surface reaction cyclo[CH(O)CH2CHCHCHCH](ads) → cyclo[CCHCH2CH(O)CHCH](ads) + H(ads) on Ru(10-15); harmonic transition-state theory on optB88-vdW//rev-vdW-DF2 (remark: the same calculation in rev-vdW-DF2 missed its lab check on barriers); log10 of the rate constant of the forward reaction in s⁻¹ at 200 °C 5.1; log10 of the rate constant of the forward reaction in s⁻¹ at 300 °C 6.5; log10 of the rate constant of the forward reaction in s⁻¹ at 400 °C 7.5; log10 kb (s⁻¹ per site, unit coverages) at 300 °C 7.0
reaction TaN* → Ta* + N* on N-terminated ε-TaN(10-11); harmonic transition-state theory on r2SCAN+rVV10//rev-vdW-DF2 (remark: the same calculation in rev-vdW-DF2 missed its lab check on barriers; the barrier may be far too high, as the path may not begin at the reactant's lowest pose); log10 of the rate constant of the forward reaction in s⁻¹ at 200 °C -6.4; log10 of the rate constant of the forward reaction in s⁻¹ at 300 °C -3.0; log10 of the rate constant of the forward reaction in s⁻¹ at 400 °C -0.6; log10 kb (s⁻¹ per site, unit coverages) at 300 °C 8.9
*SiClF2 → *SiF2 + *Cl on C54-TiSi2(111) (Si-terminated); harmonic transition-state theory on optB88-vdW//rev-vdW-DF2 (remark: the same calculation in rev-vdW-DF2 missed its lab check on barriers; the saddle has no imaginary mode on a rigid slab); log10 of the rate constant of the forward reaction in s⁻¹ at 200 °C 9.3; log10 of the rate constant of the forward reaction in s⁻¹ at 300 °C 9.9; log10 of the rate constant of the forward reaction in s⁻¹ at 400 °C 10.3; log10 kb (s⁻¹ per site, unit coverages) at 300 °C 11.8
scission of surface-bound Al(CH3)2I into surface-bound Al(CH3)I and CH3 on Mo(321); harmonic transition-state theory on r2SCAN+rVV10//rev-vdW-DF2 (remark: the same calculation in rev-vdW-DF2 missed its lab check on barriers; the saddle is mainly another motion than the bond's breaking; a reactant or product has no intact minimum; further bonds break past the saddle); log10 of the rate constant of the forward reaction in s⁻¹ at 200 °C 12.2; log10 of the rate constant of the forward reaction in s⁻¹ at 300 °C 12.3; log10 of the rate constant of the forward reaction in s⁻¹ at 400 °C 12.4; log10 of the reactive sticking probability at 300 °C 0.0
breakdown of CCC already adsorbed on iridium (211) into C2* and adsorbed C; harmonic transition-state theory on rev-vdW-DF2 (remark: this method missed its lab check on barriers; the barrier may be too low, as DFT didn't follow the whole path); log10 of the rate constant of the forward reaction in s⁻¹ at 200 °C -0.5; log10 of the rate constant of the forward reaction in s⁻¹ at 300 °C 1.8; log10 of the rate constant of the forward reaction in s⁻¹ at 400 °C 3.5; log10 kb (s⁻¹ per site, unit coverages) at 300 °C -4.7
BN* + * → B* + N* on Co/Si-terminated CoSi(100), with * a surface site; harmonic transition-state theory on r2SCAN+rVV10//rev-vdW-DF2 (remark: the same calculation in rev-vdW-DF2 missed its lab check on barriers; the saddle has no imaginary mode on a rigid slab; the slab's lower magnetic state isn't used); log10 of the rate constant of the forward reaction in s⁻¹ at 200 °C -6.0; log10 of the rate constant of the forward reaction in s⁻¹ at 300 °C -2.7; log10 of the rate constant of the forward reaction in s⁻¹ at 400 °C -0.4
the reaction WBr4* → WBr3* + Br* on Si-terminated tetragonal WSi2(112); harmonic transition-state theory on r2SCAN+rVV10//rev-vdW-DF2 (remark: the same calculation in rev-vdW-DF2 missed its lab check on barriers; the surface itself rearranges; the saddle has no imaginary mode on a rigid slab; the saddle is mainly another motion than the bond's breaking; further bonds break past the saddle); log10 of the rate constant of the forward reaction in s⁻¹ at 200 °C 12.5; log10 of the rate constant of the forward reaction in s⁻¹ at 300 °C 12.5; log10 of the rate constant of the forward reaction in s⁻¹ at 400 °C 12.4
the reaction SiH3OH* → SiH2OH* + H* on Si-terminated Mo3Si(110); harmonic transition-state theory on r2SCAN+rVV10//rev-vdW-DF2 (remark: the same calculation in rev-vdW-DF2 missed its lab check on barriers; no saddle was found on the path); log10 of the rate constant of the forward reaction in s⁻¹ at 200 °C 11.3; log10 of the rate constant of the forward reaction in s⁻¹ at 300 °C 11.7; log10 of the rate constant of the forward reaction in s⁻¹ at 400 °C 12.1; log10 kb (s⁻¹ per site, unit coverages) at 300 °C 12.4; log10 of the reactive sticking probability at 300 °C 0.0
the reaction SiClN(CH3)2* → N(CH3)2* + SiCl* on Si-terminated MnP-type RhSi(011) (axes b < a < c); harmonic transition-state theory on rev-vdW-DF2 (remark: this method missed its lab check on barriers); log10 of the rate constant of the forward reaction in s⁻¹ at 200 °C 7.6; log10 of the rate constant of the forward reaction in s⁻¹ at 300 °C 8.7; log10 of the rate constant of the forward reaction in s⁻¹ at 400 °C 9.4
c-[C(O)CH2CHCHCHCHCH2CH]* + O* → c-[C(O)CH2CHCHCHCHCHCH]* + OH* on Cu(111); harmonic transition-state theory on rev-vdW-DF2 (remark: this method missed its lab check on barriers); base-10 logarithm of the per-site forward rate constant in s⁻¹ at 200 °C and unit coverages 9.7; base-10 logarithm of the per-site forward rate constant in s⁻¹ at 300 °C and unit coverages 10.3; base-10 logarithm of the per-site forward rate constant in s⁻¹ at 400 °C and unit coverages 10.7; log10 kb (s⁻¹ per site, unit coverages) at 300 °C 5.1
elementary step MoO2Cl2* + * → MoOCl2* + O* on tetragonal MoSi2(112) with Si termination; harmonic transition-state theory on RPBE//rev-vdW-DF2; log10 of the rate constant of the forward reaction in s⁻¹ at 200 °C 7.5; log10 of the rate constant of the forward reaction in s⁻¹ at 300 °C 8.4; log10 of the rate constant of the forward reaction in s⁻¹ at 400 °C 9.1; log10 kb (s⁻¹ per site, unit coverages) at 300 °C 5.5; log10 of the reactive sticking probability at 300 °C 0.0
SiH3SiHSiH3* → SiH3SiH* + SiH3* on Si-terminated CoSi2(111); harmonic transition-state theory on optB88-vdW//rev-vdW-DF2 (remark: the same calculation in rev-vdW-DF2 missed its lab check on barriers; a bond is so stretched that an adsorbate may be little more than its pieces; the saddle has no imaginary mode on a rigid slab); log10 of the rate constant of the forward reaction in s⁻¹ at 200 °C 11.2; log10 of the rate constant of the forward reaction in s⁻¹ at 300 °C 11.5; log10 of the rate constant of the forward reaction in s⁻¹ at 400 °C 11.6
surface step RuH2(PF3)(ads) → RuH2(ads) + PF3(ads) on CsCl-structured RuSi(110) with mixed Ru/Si termination; harmonic transition-state theory on r2SCAN+rVV10//rev-vdW-DF2 (remark: the same calculation in rev-vdW-DF2 missed its lab check on barriers; no saddle was found on the path); log10 of the rate constant of the forward reaction in s⁻¹ at 200 °C 6.5; log10 of the rate constant of the forward reaction in s⁻¹ at 300 °C 7.8; log10 of the rate constant of the forward reaction in s⁻¹ at 400 °C 8.7; log10 kb (s⁻¹ per site, unit coverages) at 300 °C 9.3
Ti(NH2)(HF)F2(ads) → Ti(NH2)F2(ads) + HF(ads) on mixed-terminated (N/Ti) TiN(100); harmonic transition-state theory on rev-vdW-DF2 (remark: this method missed its lab check on barriers; freeing the products takes more than this barrier; a reactant or product has no intact minimum); log10 of the rate constant of the forward reaction in s⁻¹ at 200 °C 9.5; log10 of the rate constant of the forward reaction in s⁻¹ at 300 °C 10.1; log10 of the rate constant of the forward reaction in s⁻¹ at 400 °C 10.5
reaction cyclo[C(CH3)CHC(CH3)OSiO]* → SiOC(CH3)(CHC(CH3)(O))* on Rh(111); harmonic transition-state theory on rev-vdW-DF2 (remark: this method missed its lab check on barriers); log10 of the rate constant of the forward reaction in s⁻¹ at 200 °C 7.3; log10 of the rate constant of the forward reaction in s⁻¹ at 300 °C 7.9; log10 of the rate constant of the forward reaction in s⁻¹ at 400 °C 8.3; lg(k_rev/s⁻¹) at 300 °C 10.3
splitting of surface-bound Mo(NH2)Br4 into surface-bound Mo(NH)Br4 and one hydrogen adatom on the (001) face of beta-Mo2N terminated by molybdenum and nitrogen; harmonic transition-state theory on RPBE//rev-vdW-DF2; log10 of the rate constant of the forward reaction in s⁻¹ at 200 °C 0.3; log10 of the rate constant of the forward reaction in s⁻¹ at 300 °C 2.5; log10 of the rate constant of the forward reaction in s⁻¹ at 400 °C 4.1; log10 kb (s⁻¹ per site, unit coverages) at 300 °C 1.4
C2H4* → CH2CH* + H* on the Al-terminated Al3Ti(110) surface; harmonic transition-state theory on optB88-vdW//rev-vdW-DF2 (remark: the same calculation in rev-vdW-DF2 missed its lab check on barriers); log10 of the rate constant of the forward reaction in s⁻¹ at 200 °C 5.0; log10 of the rate constant of the forward reaction in s⁻¹ at 300 °C 6.4; log10 of the rate constant of the forward reaction in s⁻¹ at 400 °C 7.5; log10 kb (s⁻¹ per site, unit coverages) at 300 °C 6.9; log10 of the reactive sticking probability at 300 °C -6.2
scission of surface-bound Al(CH3)3Cl into surface-bound Al(CH3)2Cl and CH3 on W(110); harmonic transition-state theory on optB88-vdW//rev-vdW-DF2 (remark: the same calculation in rev-vdW-DF2 missed its lab check on barriers; a bond is so stretched that an adsorbate may be little more than its pieces; the barrier may be far too high, as the path may not begin at the reactant's lowest pose; the path may not begin at the reactant's pose); log10 of the rate constant of the forward reaction in s⁻¹ at 200 °C -0.7; log10 of the rate constant of the forward reaction in s⁻¹ at 300 °C 1.9; log10 of the rate constant of the forward reaction in s⁻¹ at 400 °C 3.7
elementary step SiF2N(CH3)2* → SiFN(CH3)2* + F* on the Si-terminated (011) surface of IrSi (axes b < a < c); harmonic transition-state theory on r2SCAN+rVV10//rev-vdW-DF2 (remark: the same calculation in rev-vdW-DF2 missed its lab check on barriers); log10 of the rate constant of the forward reaction in s⁻¹ at 200 °C 5.3; log10 of the rate constant of the forward reaction in s⁻¹ at 300 °C 6.6; log10 of the rate constant of the forward reaction in s⁻¹ at 400 °C 7.5; log10 kb (s⁻¹ per site, unit coverages) at 300 °C 4.6
reaction Ni(dmap)* + H* → Ni* + Hdmap* on Ni(111), Hdmap: 1-dimethylamino-2-propanol, dmap: 1-dimethylamino-2-propoxide; harmonic transition-state theory on optB88-vdW//rev-vdW-DF2 (remark: the same calculation in rev-vdW-DF2 missed its lab check on barriers); base-10 logarithm of the per-site forward rate constant in s⁻¹ at 200 °C and unit coverages -4.7; base-10 logarithm of the per-site forward rate constant in s⁻¹ at 300 °C and unit coverages -1.6; base-10 logarithm of the per-site forward rate constant in s⁻¹ at 400 °C and unit coverages 0.5; log10 kb (s⁻¹ per site, unit coverages) at 300 °C 8.3
reaction Cu(iPr-amd)* → Cu(CH3CH(CH2)NC(CH3)NCH(CH3)CH3)* + H* on Al-terminated θ-CuAl2(001), iPr-amd: N,N'-diisopropylacetamidinate; harmonic transition-state theory on RPBE//rev-vdW-DF2; log10 of the rate constant of the forward reaction in s⁻¹ at 200 °C -2.9; log10 of the rate constant of the forward reaction in s⁻¹ at 300 °C -0.3; log10 of the rate constant of the forward reaction in s⁻¹ at 400 °C 1.6; log10 kb (s⁻¹ per site, unit coverages) at 300 °C 1.7; log10 of the reactive sticking probability at 300 °C 0.0
SiH3F* → SiH2F* + H* on the Si-terminated TaSi2(10-12) surface; harmonic transition-state theory on RPBE//rev-vdW-DF2; log10 of the rate constant of the forward reaction in s⁻¹ at 200 °C 12.8; log10 of the rate constant of the forward reaction in s⁻¹ at 300 °C 12.9; log10 of the rate constant of the forward reaction in s⁻¹ at 400 °C 13.0; log10 kb (s⁻¹ per site, unit coverages) at 300 °C 10.5; log10 of the reactive sticking probability at 300 °C -1.4
C2H6* → C2H5* + H* on the Al-terminated RuAl(100) surface; harmonic transition-state theory on r2SCAN+rVV10//rev-vdW-DF2 (remark: the same calculation in rev-vdW-DF2 missed its lab check on barriers); log10 of the rate constant of the forward reaction in s⁻¹ at 200 °C -2.8; log10 of the rate constant of the forward reaction in s⁻¹ at 300 °C -0.4; log10 of the rate constant of the forward reaction in s⁻¹ at 400 °C 1.2; log10 kb (s⁻¹ per site, unit coverages) at 300 °C 2.7; log10 of the reactive sticking probability at 300 °C -12.4
Al–C2H5 bond cleavage in Al(Me-amd)(C2H5)* to give Al(Me-amd)* and C2H5* on the Al/Ni-terminated (110) surface of NiAl, Me-amd: N,N'-dimethylacetamidinate; harmonic transition-state theory on r2SCAN+rVV10//rev-vdW-DF2 (remark: the same calculation in rev-vdW-DF2 missed its lab check on barriers); log10 of the rate constant of the forward reaction in s⁻¹ at 200 °C 4.3; log10 of the rate constant of the forward reaction in s⁻¹ at 300 °C 5.9; log10 of the rate constant of the forward reaction in s⁻¹ at 400 °C 7.0; log10 kb (s⁻¹ per site, unit coverages) at 300 °C 9.6
the reaction Al(N(CH3)2)2Br* → Al(N(CH3)2)Br* + N(CH3)2* on Al/Sc-terminated Al3Sc(111); harmonic transition-state theory on RPBE//rev-vdW-DF2; log10 of the rate constant of the forward reaction in s⁻¹ at 200 °C 6.1; log10 of the rate constant of the forward reaction in s⁻¹ at 300 °C 7.4; log10 of the rate constant of the forward reaction in s⁻¹ at 400 °C 8.3; log10 kb (s⁻¹ per site, unit coverages) at 300 °C 5.5; log10 of the reactive sticking probability at 300 °C -7.9
reaction Ni(iPr-amd)2* → Ni(iPr-amd)* + iPr-amd* on Ni-terminated δ-Ni2Si(100) (axes b < a < c), iPr-amd: N,N'-diisopropylacetamidinate; harmonic transition-state theory on r2SCAN+rVV10//rev-vdW-DF2 (remark: the same calculation in rev-vdW-DF2 missed its lab check on barriers; DFT didn't follow the whole path); log10 of the rate constant of the forward reaction in s⁻¹ at 200 °C 5.0; log10 of the rate constant of the forward reaction in s⁻¹ at 300 °C 6.5; log10 of the rate constant of the forward reaction in s⁻¹ at 400 °C 7.6; log10 kb (s⁻¹ per site, unit coverages) at 300 °C -9.9; log10 of the reactive sticking probability at 300 °C 0.0
cleavage of adsorbed SiI3OCH(CH2N(CH3)2)(CH3) into surface-bound 1-dimethylamino-2-propoxide and SiI3 fragments on Ni/Si-terminated NiSi(111), dmap: 1-dimethylamino-2-propoxide; harmonic transition-state theory on RPBE//rev-vdW-DF2 (remark: a lower path, on which other bonds change too, may exist; it probably has a faster way to split; only an estimate, as no saddle converged); log10 of the rate constant of the forward reaction in s⁻¹ at 200 °C -4.0; log10 of the rate constant of the forward reaction in s⁻¹ at 300 °C -1.2; log10 of the rate constant of the forward reaction in s⁻¹ at 400 °C 0.8; log10 kb (s⁻¹ per site, unit coverages) at 300 °C -9.7; log10 of the reactive sticking probability at 300 °C -22.6